N-substituted o-ZrO2 (Pca2₁, polar) with N on 3.12% of anion sites and compensating vacancies on 1.56% of O sites, constrained to polar-phase (111) (ε_biaxial = -2%), own most stable orientation, Zr32O61N2 per cell | LDA (remark: not checked against measurements) | energy relative to the polar Pca21 film 0.0 meV per formula unit
Ba-substituted m-phase Hf0.5Zr0.5O2 (P21/c) with a Ba cation fraction of 3.12% and a compensating O-vacancy fraction of 1.56%, ε_xx = ε_yy = +2% referred to the polar phase's (001) plane, this phase's own lowest-energy orientation, one SQS realization, Zr16Hf15BaO63 | LDA (remark: not checked against measurements) | energy relative to the polar Pca21 film -53.3 meV per formula unit
Gd-substituted m-phase Hf0.5Zr0.5O2 (P21/c) with a Gd cation fraction of 6.25% and a compensating O-vacancy fraction of 1.56%, ε_xx = ε_yy = +2% referred to the polar phase's (001) plane, this phase's own lowest-energy orientation, one SQS realization, Hf15Zr15Gd2O63 | HSE06 on r2SCAN+rVV10 geometries (remark: not checked against measurements) | energy relative to the polar Pca21 film -84.6 meV per formula unit
t-phase ZrO2 (P42/nmc) with 6.25% In (cation-site basis) and 1.56% compensating O vacancies (O-site basis), ε_xx = ε_yy = 0% referred to the polar phase's (001) plane, this phase's own lowest-energy orientation, one SQS realization, Zr30In2O63 | r2SCAN+rVV10 (remark: this method missed its lab check) | energy relative to the polar Pca21 film 18.6 meV per formula unit
Ga-substituted polar orthorhombic ZrO2 with Ga on 12.5% of cation sites and 3.12% of the O sites vacant to compensate it, ε_xx = ε_yy = +2% referred to the polar phase's (111) plane, this phase's own lowest-energy orientation, one SQS realization, Zr28Ga4O62 | HSE06 on r2SCAN+rVV10 geometries (remark: not checked against measurements; the polar phase is strongly distorted; the best-oriented polar phase is strongly distorted) | energy relative to the polar Pca21 film -1.4 meV per formula unit
non-polar orthorhombic (Pbcn) HfO2 with La on 12.5% of the cation sites and compensating vacancies on 3.12% of the O sites, clamped to the polar phase's (001) plane at -2% biaxial strain, in its own lowest orientation, one quasi-random Hf28La4O62 cell | GGA-PBEsol (remark: not checked against measurements; the polar phase is strongly distorted) | energy relative to the polar Pca21 film 24.1 meV per formula unit
ZrO2 with the monoclinic P21/c structure and 12.5% cationic substitution by Ti, ε_xx = ε_yy = +2% referred to the polar phase's (111) plane, this phase's own lowest-energy orientation, one SQS realization, Zr28Ti4O64 | r²SCAN (remark: not checked against measurements; the polar phase is strongly distorted) | energy relative to the polar Pca21 film -8.2 meV per formula unit
Sc-substituted polar orthorhombic HfO2 with Sc on 6.25% of cation sites and 1.56% of the O sites vacant to compensate it, ε_xx = ε_yy = -3% referred to the polar phase's (111) plane, this phase's own lowest-energy orientation, one SQS realization, Hf30Sc2O63 | GGA-PBEsol (remark: not checked against measurements) | energy relative to the polar Pca21 film -1.6 meV per formula unit
titanium-doped tetragonal-phase HfO2 (P42/nmc), doping level 12.5% of cation sites, ε_xx = ε_yy = 0% referred to the polar phase's (001) plane, this phase's own lowest-energy orientation, one SQS realization, Hf28Ti4O64 | LDA (remark: the same calculation in r2SCAN+rVV10 missed its lab check; the tetragonal cell is distorted, and is tetragonal only on average) | energy relative to the polar Pca21 film 44.6 meV per formula unit
Lu-substituted polar orthorhombic Hf0.5Zr0.5O2 with Lu on 6.25% of cation sites and 1.56% of the O sites vacant to compensate it, ε_xx = ε_yy = +2% referred to the polar phase's (111) plane, this phase's own lowest-energy orientation, one SQS realization, Hf15Zr15Lu2O63 | r²SCAN (remark: not checked against measurements) | energy relative to the polar Pca21 film 0.0 meV per formula unit
tetragonal (P42/nmc) ZrO2 with La on 12.5% of the cation sites and compensating vacancies on 3.12% of the O sites, clamped to the polar phase's (111) plane at 0% biaxial strain, in its own lowest orientation, one quasi-random Zr28La4O62 cell | r2SCAN+rVV10 (remark: this method missed its lab check; the polar phase is strongly distorted) | energy relative to the polar Pca21 film -29.6 meV per formula unit
antipolar orthorhombic (Pbca) ZrO2 with Nd on 6.25% of the cation sites and compensating vacancies on 1.56% of the O sites, clamped to the polar phase's (111) plane at +2% biaxial strain, in its own lowest orientation, one quasi-random Zr30Nd2O63 cell | LDA (remark: not checked against measurements) | energy relative to the polar Pca21 film -6.3 meV per formula unit
antipolar orthorhombic (Pbca) Hf0.5Zr0.5O2 with uncompensated vacancies on 3.12% of the O sites, clamped to the polar phase's (111) plane at 0% biaxial strain, in its own lowest orientation, one quasi-random Hf16Zr16O62 cell | GGA-PBEsol (remark: not checked against measurements) | energy relative to the polar Pca21 film -15.8 meV per formula unit
monoclinic (P21/c) HfO2 with N on 3.12% of the anion sites and compensating vacancies on 1.56% of the O sites, clamped to the polar phase's (111) plane at -2% biaxial strain, in its own lowest orientation, Hf32O61N2 cell | GGA-PBEsol (remark: not checked against measurements; the monoclinic phase is strongly distorted) | energy relative to the polar Pca21 film 1.8 meV per formula unit
ZrO2, polar orthorhombic phase (Pca21), epitaxially strained to the (101) plane of the polar phase at -3% biaxial strain, in its own lowest-energy orientation | HSE06 on r2SCAN+rVV10 geometries (remark: not checked against measurements) | energy relative to the polar Pca21 film 0.0 meV per formula unit
Ba-substituted polar orthorhombic ZrO2 with Ba on 6.25% of cation sites and 3.12% of the O sites vacant to compensate it, ε_xx = ε_yy = -2% referred to the polar phase's (111) plane, this phase's own lowest-energy orientation, one SQS realization, Zr30Ba2O62 | r²SCAN (remark: not checked against measurements) | energy relative to the polar Pca21 film 0.0 meV per formula unit
t-phase HfO2 (P42/nmc) with 6.25% Ba (cation-site basis) and 3.12% compensating O vacancies (O-site basis), ε_xx = ε_yy = +2% referred to the polar phase's (001) plane, this phase's own lowest-energy orientation, one SQS realization, Hf30Ba2O62 | r2SCAN+rVV10 (remark: this method missed its lab check; the tetragonal cell is distorted, and is tetragonal only on average) | energy relative to the polar Pca21 film 9.8 meV per formula unit
polar Pca2₁ phase of HfO2 with 12.5 cat.% Ce, ε_xx = ε_yy = +2% referred to the polar phase's (001) plane, this phase's own lowest-energy orientation, one SQS realization, Hf28Ce4O64 | r²SCAN (remark: not checked against measurements) | energy relative to the polar Pca21 film -14.0 meV per formula unit
In-substituted m-phase HfO2 (P21/c) with an In cation fraction of 6.25% and a compensating O-vacancy fraction of 1.56%, ε_xx = ε_yy = -2% referred to the polar phase's (001) plane, this phase's own lowest-energy orientation, one SQS realization, Hf30In2O63 | HSE06 on r2SCAN+rVV10 geometries (remark: not checked against measurements) | energy relative to the polar Pca21 film -55.2 meV per formula unit
antipolar Pbca phase of Hf0.5Zr0.5O2, ε_xx = ε_yy = -1% referred to the polar phase's (101) plane, this phase's own lowest-energy orientation, one SQS realization, Hf16Zr16O64 | r²SCAN (remark: not checked against measurements) | energy relative to the polar Pca21 film -17.4 meV per formula unit
cerium-doped Hf0.5Zr0.5O2, antipolar orthorhombic phase (Pbca), dopant concentration 12.5% of cation sites, ε_xx = ε_yy = +2% referred to the polar phase's (001) plane, this phase's own lowest-energy orientation, one SQS realization, Hf14Zr14Ce4O64 | GGA-PBEsol (remark: not checked against measurements) | energy relative to the polar Pca21 film -9.7 meV per formula unit
Lu-substituted m-phase HfO2 (P21/c) with a Lu cation fraction of 6.25% and a compensating O-vacancy fraction of 1.56%, ε_xx = ε_yy = -2% referred to the polar phase's (111) plane, this phase's own lowest-energy orientation, one SQS realization, Hf30Lu2O63 | LDA (remark: not checked against measurements; the monoclinic phase is strongly distorted) | energy relative to the polar Pca21 film 20.9 meV per formula unit
non-polar orthorhombic (Pbcn) HfO2 with La on 6.25% of the cation sites and compensating vacancies on 1.56% of the O sites, clamped to the polar phase's (001) plane at -2% biaxial strain, in its own lowest orientation, one quasi-random Hf30La2O63 cell | r²SCAN (remark: not checked against measurements) | energy relative to the polar Pca21 film 4.6 meV per formula unit
Y-substituted m-phase HfO2 (P21/c) with an Y cation fraction of 6.25% and a compensating O-vacancy fraction of 1.56%, ε_xx = ε_yy = +1% referred to the polar phase's (111) plane, this phase's own lowest-energy orientation, one SQS realization, Hf30Y2O63 | r²SCAN (remark: not checked against measurements) | energy relative to the polar Pca21 film 28.7 meV per formula unit
antipolar o-Hf0.5Zr0.5O2 (Pbca) with 6.25% Sr cation substitution compensated by 3.12% vacancies on the O sublattice, ε_xx = ε_yy = 0% referred to the polar phase's (001) plane, this phase's own lowest-energy orientation, one SQS realization, Hf15Zr15Sr2O62 | r2SCAN+rVV10 (remark: not checked against measurements) | energy relative to the polar Pca21 film -21.5 meV per formula unit
Er-substituted polar orthorhombic HfO2 with Er on 6.25% of cation sites and 1.56% of the O sites vacant to compensate it, ε_xx = ε_yy = -2% referred to the polar phase's (111) plane, this phase's own lowest-energy orientation, one SQS realization, Hf30Er2O63 | HSE06 on r2SCAN+rVV10 geometries (remark: not checked against measurements) | energy relative to the polar Pca21 film -0.9 meV per formula unit
antipolar o-Hf0.5Zr0.5O2 (Pbca) with 6.25% Er cation substitution compensated by 1.56% vacancies on the O sublattice, ε_xx = ε_yy = -2% referred to the polar phase's (001) plane, this phase's own lowest-energy orientation, one SQS realization, Hf15Zr15Er2O63 | HSE06 on r2SCAN+rVV10 geometries (remark: not checked against measurements) | energy relative to the polar Pca21 film -41.5 meV per formula unit
t-phase Hf0.5Zr0.5O2 (P42/nmc) with 3.12% Zn (cation-site basis) and 1.56% compensating O vacancies (O-site basis), ε_xx = ε_yy = -2% referred to the polar phase's (001) plane, this phase's own lowest-energy orientation, one SQS realization, Zr16Hf15ZnO63 | HSE06 on r2SCAN+rVV10 geometries (remark: the same calculation in r2SCAN+rVV10 missed its lab check) | energy relative to the polar Pca21 film 23.9 meV per formula unit
t-phase HfO2 (P42/nmc) with 6.25% Mg (cation-site basis) and 3.12% compensating O vacancies (O-site basis), ε_xx = ε_yy = +2% referred to the polar phase's (111) plane, this phase's own lowest-energy orientation, one SQS realization, Hf30Mg2O62 | r²SCAN (remark: the same calculation in r2SCAN+rVV10 missed its lab check; the tetragonal cell is distorted, and is tetragonal only on average) | energy relative to the polar Pca21 film 3.7 meV per formula unit
t-phase ZrO2 (P42/nmc) with 6.25% La (cation-site basis) and 1.56% compensating O vacancies (O-site basis), ε_xx = ε_yy = -3% referred to the polar phase's (001) plane, this phase's own lowest-energy orientation, one SQS realization, Zr30La2O63 | LDA (remark: the same calculation in r2SCAN+rVV10 missed its lab check) | energy relative to the polar Pca21 film -42.7 meV per formula unit
antipolar o-Hf0.5Zr0.5O2 (Pbca) with 3.12% Sr cation substitution compensated by 1.56% vacancies on the O sublattice, ε_xx = ε_yy = -2% referred to the polar phase's (111) plane, this phase's own lowest-energy orientation, one SQS realization, Zr16Hf15SrO63 | HSE06 on r2SCAN+rVV10 geometries (remark: not checked against measurements) | energy relative to the polar Pca21 film -19.9 meV per formula unit
tetragonal (P42/nmc) ZrO2 with Ce on 12.5% of the cation sites, clamped to the polar phase's (001) plane at -2% biaxial strain, in its own lowest orientation, one quasi-random Zr28Ce4O64 cell | r²SCAN (remark: the same calculation in r2SCAN+rVV10 missed its lab check) | energy relative to the polar Pca21 film -1.6 meV per formula unit